Simulation summary

When cubic Rb2AcOsO6 in Fm-3m, cubic is calculated with DFT-PBEsol, the VRH Poisson's ratio is 0.310, the longitudinal sound speed in the polycrystalline material is 4.984 km s⁻¹, the vt (polycrystal) is 2.614 km s⁻¹ and the θD^el is 343.6 K. We ran DFT-PBEsol on cubic Rb2TaCl6 in Fm-3m, cubic and found that its VRH Poisson's ratio is 0.270, its longitudinal sound speed in the polycrystalline material is 2.511 km s⁻¹, its vt (polycrystal) is 1.409 km s⁻¹ and its θD^el is 155.1 K. We ran DFT (LDA) on cubic ZrMnCu4 in F-43m, cubic and found that its VRH Poisson's ratio is 0.326, its longitudinal sound speed in the polycrystalline material is 5.347 km s⁻¹, its vt (polycrystal) is 2.716 km s⁻¹ and its θD^el is 387.0 K. When tetragonal Sc4Mn4Pb3Si in I4mm, tetragonal is calculated with DFT-r2SCAN, the VRH Poisson's ratio is 0.241, the longitudinal sound speed in the polycrystalline material is 4.519 km s⁻¹, the vt (polycrystal) is 2.639 km s⁻¹ and the θD^el is 317.0 K. When cubic Sr2CrNbO6 in Fm-3m, cubic is calculated with DFT-PBEsol (remark: not the ground state), the VRH Poisson's ratio is 0.256, the longitudinal sound speed in the polycrystalline material is 7.506 km s⁻¹, the vt (polycrystal) is 4.299 km s⁻¹ and the θD^el is 620.1 K. When antiperovskite Ti3TlC is calculated with DFT-PBEsol, the VRH Poisson's ratio is 0.259, the longitudinal sound speed in the polycrystalline material is 5.938 km s⁻¹, the vt (polycrystal) is 3.385 km s⁻¹ and the θD^el is 455.0 K. We ran DFT-PBEsol on Fe2Co7Al3 in Immm and found that its VRH Poisson's ratio is 0.287, its longitudinal sound speed in the polycrystalline material is 6.728 km s⁻¹, its vt (polycrystal) is 3.678 km s⁻¹ and its θD^el is 548.0 K. We ran MACE-MPA-0 (machine-learned potential) on cubic LiZrAu4 in F-43m, cubic and found that its VRH Poisson's ratio is 0.382, its longitudinal sound speed in the polycrystalline material is 3.374 km s⁻¹, its vt (polycrystal) is 1.475 km s⁻¹ and its θD^el is 185.2 K. When cubic Ca3ZnN in Pm-3m, cubic is calculated with HSE12s, the VRH Poisson's ratio is 0.213, the longitudinal sound speed in the polycrystalline material is 5.856 km s⁻¹, the vt (polycrystal) is 3.535 km s⁻¹ and the θD^el is 406.4 K. When orthorhombic Ni3Fe3Cu2 in Cmmm, orthorhombic is calculated with DFT-PBEsol, the VRH Poisson's ratio is 0.317, the longitudinal sound speed in the polycrystalline material is 5.884 km s⁻¹, the vt (polycrystal) is 3.046 km s⁻¹ and the θD^el is 456.8 K. When B20 PtAl in P213 is calculated with DFT-r2SCAN, the VRH Poisson's ratio is 0.320, the longitudinal sound speed in the polycrystalline material is 4.980 km s⁻¹, the vt (polycrystal) is 2.561 km s⁻¹ and the θD^el is 350.1 K. We ran MACE-MPA-0 (machine-learned potential) on CaCu3Si4O12 in Im-3 and found that its VRH Poisson's ratio is 0.243, its longitudinal sound speed in the polycrystalline material is 9.434 km s⁻¹, its vt (polycrystal) is 5.496 km s⁻¹ and its θD^el is 881.0 K.